Simulation summary

- Cs2ThF6 [Fm-3m]: hybrid DFT (HSE06) theoretical VBM–CBM gap 8.32 eV
- LuBiO3 [P4/nmm]: r²SCANh theoretical VBM–CBM gap 1.17 eV